CuGeP2, (110) film, about 8 Å thick (on the ordered crystal's own axes)
functional: PBEsol
computed band gap: 0.00 eV

GaIn3PAs3 [#156], (11-20) slab, 4.2 Å thick film
functional: HSE06
computed band gap: 2.51 eV

AuPtHf2 [#11]
functional: BEEF-vdW
computed band gap: 0.00 eV

Ir3Sc4 [#166], (0001) slab, 21.9 Å thick film
functional: HSE12s
computed band gap: 0.00 eV

NbSe2Cl2 [#2], 2D sheet, 1-layer
functional: TASK
computed band gap: 1.68 eV

NiTeS [P3m1], sheet, 2 layers
functional: rVV10
computed band gap: 0.00 eV

Ti3Ge [#63], (001) slab, 9.1 Å thick film
functional: HSE06
computed band gap: 0.00 eV

KLaZrSnO6 [I-4]
functional: HSE06@PBE
computed band gap: 5.97 eV

Pb2Sn2S2TeSe [C2/m]
functional: N12
remark: doubtful: the cells may differ in a second way, such as a distortion that only some of them made, so their differences needn't come from the stated change
computed band gap: 0.00 eV

Ga3InP4 [#221]
functional: MN12-SX
computed band gap: 0.00 eV

Cu10Ni3Co [#5]
functional: HSE06
computed band gap: 0.00 eV

RhMnTe [#216], (110) slab, 10.7 Å thick film
functional: WC
computed band gap: 0.00 eV

NiHf2GeSi, (010)-cut slab, thickness ≈ 8 Å, indices referred to the ordered cell, Pd substituted for the outermost Ge
functional: HSE06
computed band gap: 0.00 eV

TlLi2AsSe3S [#8]
functional: SCAN0
computed band gap: 2.76 eV

SbSe2 [#164], 2D sheet, 3-layer
functional: r2SCAN+D3(BJ)
computed band gap: 0.00 eV

AlSrSiH, (11-20)-cut slab, about 8 Å thick, with chlorine in place of the outermost hydrogen
functional: HISS
computed band gap: 1.23 eV

Ag4TeSe3S2 [Cm]
functional: HSE06
computed band gap: 0.00 eV

Cd2Sr3P4 [#12], (010) slab, 4.3 Å thick film
functional: HSEsol
computed band gap: 0.89 eV

Al2Cr3WC2 [#156], (11-20) slab, 4.3 Å thick film
functional: PBEsol+DMFT
computed band gap: 0.00 eV

PdRb2N2O4Cl2 [#64]
functional: PBEsol
computed band gap: 1.75 eV

V2MgO2F8 [#12], 2D sheet, 2-layer
functional: LDA
computed band gap: 3.35 eV

LaAs2 [P21/c], (010) surface, 3.4 Å film
functional: PBEsol
computed band gap: 0.00 eV

Zn4CdSe4Te [#160], (11-20) slab, 6.1 Å thick film
functional: HSE06
computed band gap: 2.63 eV

Zr2S3OI4 [#1]
functional: HSE06+D3
computed band gap: 2.61 eV

ScHfAu4 [C2/m]
functional: HSE12s
computed band gap: 0.00 eV

Ni2AsPO8 [Imm2]
functional: SCAN0
remark: doubtful
computed band gap: 1.93 eV

Al3Ga3N5P [P1]
functional: PBEsol+D3
computed band gap: 1.81 eV

Mn2Ca2P2N [#12]
functional: HSE06
computed band gap: 0.00 eV

RbIF [Fmmm]
functional: HSE06
computed band gap: 2.59 eV

MgBa3Ge2 [#72], (010) slab, 15.3 Å thick film
functional: HSE06
computed band gap: 0.48 eV

InAl3P4 [Cm], (010) surface, 9.8 Å film
functional: HISS
computed band gap: 2.74 eV

CoRuTa [#194], (10-10) slab, 3.6 Å thick film
functional: HSE06
computed band gap: 0.00 eV